W growth on W(110) by thermal ALD, half-cycle A: WCl6, half-cycle B: N2H4, doses: 10 Pa for 2 s then 100 Pa for 10 s, with 5 s purges by a mean-field microkinetic model on r2SCAN+rVV10//rev-vdW-DF2 (worse than guessing on published processes) (remark: this model missed its lab check; saturation is unsure, as dense layers rebuild the surface; no growth of W, with solid WCl4 favoured; that may be false, as this functional puts deposition too far uphill) → net W loading per cycle at T = 100 °C 0.00 atoms/nm²